Simulation summary

compound  symmetry  case  functional  remark  result
pair of neutral Se and In atoms in vacuum  -  lowest-energy electronic solution found, head-on encounter, energy as ECM  scalar-relativistic CCSD(T)  not checked against measurements  minimum internuclear distance at a collision energy of 1000 eV 0.659 Å; minimum internuclear distance at a collision energy of 3000 eV 0.4679 Å
otherwise clean silicon (001)-(2×1) surface  -  reaction SiHCl* → SiCl* + H* (decomposition of an adsorbed fragment; the group's H moves to a surface Si atom that is two bonds from its site) bridging the two atoms of one dimer (Si and Si), surface cell area 2.36 nm²  r²SCAN+rVV10  the path was followed in a higher electronic state  change in zero-point energy on reaction -0.01 eV
product complex for the gas-phase ligand-exchange reaction RuF5 + Zn(C2H5)2 → Ru(C2H5)F4 + Zn(C2H5)F  -  on the quartet potential energy surface  ωB97X-V  spin-contaminated  ruthenium–fluorine distance for the bond that the reaction cleaves 4.76 Å; Ru-F Mayer bond order (bond broken by the reaction) 0.00; zinc–carbon distance for the bond that the reaction cleaves 3.89 Å; Zn-C Mayer bond order (bond broken by the reaction) 0.00; Ru-C internuclear distance for the bond formed in going from reactants to products 2.02 Å; ruthenium-carbon bond order from Mayer analysis for the bond that the reaction forms 1.06
fluorinated monoclinic HfO2(-111), with 18.3 F per nm²  -  one impact of a neutral 15 eV Ar atom, incident along the normal, on a line that passes 1.14 Å from F 1.0 Å above the top and 1.30 Å from Hf 0.5 Å below the top, slab at 0 K, depths below the host's highest atom, negative above it  r²SCAN molecular dynamics  one trajectory, not a mean  nearest-neighbor distance of the projectile at t = 1.3 fs 3.27 Å; nearest-neighbor distance of the projectile at t = 8.9 fs 2.67 Å; nearest-neighbor distance of the projectile at t = 16.7 fs 2.13 Å; nearest-neighbor distance of the projectile at t = 25.1 fs 1.84 Å; nearest-neighbor distance of the projectile at t = 35.6 fs 2.18 Å; nearest-neighbor distance of the projectile at t = 52.1 fs 2.18 Å
amorphous oxide with a metal composition of In:Ga:Zn = 1:3:2  -  O atom (bonded to 1 In and 2 Ga; 2.89 Å from the defect) at interstitial H (charge -1; as H on metal; nearest metals Ga at 1.5 Å, Zn at 2.6 Å, Ga at 3.0 Å, Ga at 3.0 Å and Ga at 3.1 Å)  DFT-r2SCAN  such values missed their lab check; a learned potential made the glass; usually not the lowest form at this charge  ¹⁷O quadrupolar coupling constant C_Q 4.82 MHz; EFG asymmetry parameter η 0.72
oxygen vacancy complexed with hydrogen in the vicinity of the interface of amorphous Al2O3 with bixbyite-type In2O3(001)  -  in the amorphous Al2O3, 1.2 Å away from interface 1  DFT-HSE06  one site in one model  net spin magnetic moment in charge state +1 0.00 μ_B; shortest bond distance from the H atom, to a neighbouring Al, charge state +1 1.647 Å; IAO charge of the H atom, charge state +1 -0.26 e
La2O3 in the amorphous state  -  one H2O molecule  PBE0-D3(BJ) on r²SCAN+rVV10 geometries  not checked against measurements; a learned potential made the glass; for the intact gas, which may also react with the glass; in some cells a structure isn't fully relaxed, or the energy may include a settling of the glass  median over 4 cells of the minimum solution energy (relative to the free gas, negative if bound) -1.10 eV
m-ZrO2  -  hydrogen–aluminum complex (H_i–Al_Zr), charge 0, C1 symmetry, local vibrational mode: the 2nd highest of 2, a bend or wag of H across its bond to O  DFT-r2SCAN  -  harmonic isotopic shift on replacing ¹⁶O with ¹⁸O at a site 0.97 Å from the defect's H -1.1 1/cm
borophosphosilicate glass with three B and two P to 14 Si (modelled as Si28B6P4O75)  -  reaction P-O + H2O → P-OH + H-O of one molecule with one P-O bond, at one 1.57 Å bond picked as typical, with the attacked P bonded to 4 O, and the leaving O to 1 P and 1 Si at an angle of 127° to the bond  PBE0-D3(BJ) on r²SCAN+rVV10 geometries  not checked against measurements; the glass is a bond-switching model; other bonds change too  reactant complex energy with respect to the isolated molecule and the empty glass -0.35 eV
gas-phase reaction MoO2Br2 + cyclo[CH2SiH2CH2SiH2] → MoO2(CH2SiH2CH2SiH2Br)Br  -  second reactant: a molecular model of a carbosilane ring of two Si; surface modeled: a low-k organosilicate  PBE0-D3(BJ)//ωB97X-D3(BJ)  not checked against measurements  H(TS) − H(separated reactants) at 298 K on the singlet (S = 0) surface 115.3 kJ/mol
amorphous Al2O3 with 7.2 OH per nm²  -  TiCl4 adsorbed, 1.11 nm² cell  ωB97M-V//r²SCAN+rVV10  not checked against measurements; one patch of a glass that a learned potential made; the slab has a lower form  energy of molecular adsorption, with negative values meaning bound -1.71 eV
one H substituting for O in amorphous In-Ga-Zn oxide (In:Ga:Zn = 3:2:1)  -  +1 charge state, H–In bond lengths 1.80 Å and 2.36 Å, shortest H···O distance 2.55 Å  DFT-r2SCAN  a learned potential made the glass; this method's wavenumbers just missed their lab check  highest harmonic wavenumber of H 1513 1/cm; Bader charge on H -0.46 e
wurtzite GaN  P63mc  In on Ga's site next to a vacancy of N, net spin 0 μB at charge +3 and 1 μB at charge +2  DFT-HSE06  such barriers missed their lab check, and real ones can be far lower  Marcus electron-capture barrier, q = +3 1.64 eV; height of the crossing point above the initial-state minimum in the configuration coordinate diagram, hole capture at q = +2 0.18 eV; Marcus barrier for valence-band hole capture by the +2 charge state 0.18 eV
HBr on the 2×1 reconstructed Ge(100) surface terminated by one Cl per dimer atom  -  molecular adsorption, coverage 0.78 nm⁻²  ωB97M-V//r²SCAN+rVV10  not checked against measurements  energy of adsorption, negative when adsorption is favorable -0.17 eV
gas-phase reaction Al(N(CH3)2)Br2 → Al(CH3NCH2)Br2 + H  -  -  RPBE//PBE0-D3(BJ)  not checked against measurements  reaction enthalpy ΔrH at T = 298 K 353.4 kJ/mol
low-density a-InGaZnO4 (ρ = 5.24 g/cm³)  -  Zn atom (neighbours O at 1.93, 1.98 and 2.08 Å; H at 1.60 Å; nearest metal Ga at 2.94 Å; 1.6 Å from the defect) at interstitial H (charge -1; as H on metal; nearest metals Zn at 1.6 Å, Zn at 1.7 Å, Ga at 2.7 Å, Zn at 3.1 Å and In at 3.1 Å)  HSE06 on r²SCAN geometries  such values missed their lab check; a learned potential made the glass; usually not the lowest form at this charge  C_Q(⁶⁷Zn) 24.3 MHz; EFG asymmetry parameter η 0.58
gas-phase dissociative electron attachment e⁻ + ZrCl3(NMe2) → ZrCl3⁻ + NMe2  -  -  r²SCAN-D4//ωB97X-D3(BJ)  not checked against measurements; a ground state's spin is unsure  0 K thermochemical threshold energy 2.41 eV
gas-phase reaction ScCl2(NEtMe) → ScCl2 + NEtMe  -  -  a collision-limit estimate on ωB97M(2)//PBE0-D3(BJ)  not checked against measurements  log10 k∞ (s⁻¹), upper bound, 200 °C -22.4; log10 k∞ (s⁻¹), upper bound, 300 °C -15.1; log10 k∞ (s⁻¹), upper bound, 400 °C -10.0
adsorbate-free Co (0001) facet  -  surface Co atom (bonded to 9 Co, and to N and Si of the adsorbate; 0.2 Å above the adsorbate-free surface's top heavy atom; one of 2 alike) beside reacted SiH(NMe2)3 (split into C6H18N3Si (on Co) and H (on Co)), surface coverage 1.19 nm⁻²  RPBE ΔSCF on r²SCAN+rVV10 geometries  its lab check passed, but had no case like this; other products may be lower; about the mean of a spin-split line  ΔBE(Co 2p3/2) vs. the substrate peak -0.07 eV
bare Ru(0001)  -  reaction C6H15O3Si* + H2 → Si(nPr)(OMe)3 + H* at a full inhibitor layer of trimethoxy(propyl)silane (bound by Si(nPr)(OMe)3 → SiC6H15O3* + ½ H2; 1.9 per nm²), 1.57 nm² cell, gas at 10 Pa  transition-state theory on optB88-vdW//r²SCAN+rVV10  r2SCAN+rVV10 missed its lab check on layers' densities and losses; a barrierless path may exist; a higher saddle may lie on the way; the adsorbed molecule has a nearly broken bond; the loss may only thin the layer; the reference surface relaxed to a lower form  log10 of the site-normalized net reaction rate in s⁻¹ at 150 °C, with competing channels neglected 2.5; log10 of the site-normalized net reaction rate in s⁻¹ at 250 °C, with competing channels neglected 3.5; log10 of the site-normalized net reaction rate in s⁻¹ at 350 °C, with competing channels neglected 3.6; log10 of the site-normalized net reaction rate in s⁻¹ at 450 °C, with competing channels neglected 3.4
otherwise H-covered Si(110)  -  reaction PH3(g) → PH2* + H* (dissociative adsorption; PH2 goes to the Si atom and H to the Ge atom) at two bonded surface atoms (bare Si and bare Ge), 1.25 nm² cell  transition-state theory on rev-vdW-DF2//r²SCAN+rVV10  r2SCAN+rVV10 missed its lab check on barriers  log10 of the rate constant in s⁻¹ from the adsorbed state at 800 °C 9.7; log10 of the rate constant in s⁻¹ from the adsorbed state at 1000 °C 10.2
4H-SiC  P63mc  P on C's site next to P on Si's site, 4H polytype, charge 0, on the C site with 4 Si at 1.88 to 1.90 Å and the Si site with 4 C at 1.88 to 1.89 Å, atom: C with 1 P at 1.81 Å and 3 Si at 1.89 to 1.90 Å, 1.8 Å from the defect  PBEsol ΔSCF on r²SCAN geometries  such values missed their lab check  C 1s binding energy shift with respect to the corresponding site in the pristine bulk 0.32 eV; C 1s XPS chemical shift vs. the mean of all carbon sites in the defect-free crystal 0.29 eV
amorphous In-Ga-Zn oxide (In:Ga:Zn = 1:1:2)  -  Zn atom (bonded to 4 O; 3.17 Å from the defect) at an O vacancy holding one H (charge -1; as H on metal; the missing O was bonded to 2 In and 2 Zn; nearest metals Zn at 1.6 Å, In at 1.9 Å, Zn at 2.3 Å, In at 2.8 Å and Zn at 3.5 Å)  LAK on r²SCAN geometries  such values missed their lab check; a learned potential made the glass; metals trap two of the electrons, and in HSE06 such forms are almost never as stable as charge +1  C_Q(⁶⁷Zn) 33.5 MHz
gas-phase dissociation OPh⁻ → Ph + O⁻  -  parent molecule: phenoxyl radical  ωB97M-V//ωB97X-D3(BJ)  not checked against measurements  dissociation energy D_0 6.23 eV